First-principles data

1. tetragonal LaIr4B4 (P4_2/n), neutral iridium monovacancy (VIr), vs. pure elements, 36 atoms/cell: PET-OMat-S (machine-learned potential) ΔEf 2.37 eV
2. orthorhombic magnesium molybdate (MgMoO4) (Cmcm), neutral copper in an interstitial position (Cu_i), 36-site supercell: DD-r2SCANH theoretical HOMO-LUMO energy gap ΔEHL 3.371 eV, total magnetic moment per cell 1 μ_B, maximum atom-resolved spin moment 0.509 μ_B
3. ilmenite-type zinc metasilicate, bismuth substitutional on zinc (BiZn), 1 out of 8: hybrid DFT (HSE06) theoretical width of the largest electronic gap close to EF 4.305 eV, theoretical HOMO-LUMO energy gap ΔEHL 0.000 eV
4. tetragonal Mg3Sc2Ru (P4/mmm), cadmium substitutional on magnesium (CdMg) (next to 12 Mg), 1 out of 27: PET-OMat-S (machine-learned potential) substitutional energy -0.30 eV
5. orthorhombic SnGe2 (Cmcm), (110) surface, H-terminated 8.2 Å slab: hybrid DFT (HSE06) electron affinity (EA) 3.35 eV
6. triclinic Sn6GaGe8C3 (P1), well-separated dopants: DFT-PBEsol average DOS within approximately ±0.4 eV of the Fermi level 0.117 states/eV per atom
7. monoclinic Ba2Cu2HfS5 (C2/m), neutral sulfur monovacancy (VS) (next to 2 Cu), vs. pure elements, 30 atoms/cell: hybrid DFT (HSE06) (remark: doubtful: it includes the strain energy of another functional's geometry) ΔEf 3.65 eV
8. Ta3Ru4Al (R-3m): DFT (r2SCAN) unit cell dimension a 4.383 Å, cell parameter along the c axis 21.76 Å
9. monoclinic InAlTe3 (P2_1/c), (010) surface, 8.1 Å slab: hybrid DFT (HSE06) theoretical E_gap 1.95 eV
10. δ-AuSn (P6_3/mmc), silicon substitutional on tin (SiSn), 4.17% Si doping: optB88-vdW (remark: doubtful) average DOS within approximately ±0.4 eV of the Fermi level 0.441 states/eV per atom
11. tetragonal BaZn3Ga (I4mm), (100) surface, 9.0 Å slab: hybrid DFT (HSE06) theoretical E_gap 0.00 eV
12. LiTl2GaF6 (P-3m1), neutral Tl vacancy, 30-atom cell, from the pure elements: DFT-PBEsol ΔEf 3.09 eV
13. TeO3, sheet: DFT (r2SCAN) unit cell dimension a 5.171 Å, vertical height h between the lowest and highest atoms 2.167 Å
14. orthorhombic silicon diselenide, rhenium substitutional on silicon (ReSi), 1 out of 16: r2SCAN+D3(BJ) substitutional energy 2.87 eV
15. cubic In4Sn4BiSb3 (P-43m): DFT (r2SCAN) average volume per atom 32.6 Å³/atom
16. orthorhombic Zr5FePt2 (Pbam), (100) surface, 3.6 Å slab: N12 (remark: doubtful: it includes the strain energy of another functional's geometry) surface energy 1.72 J/m²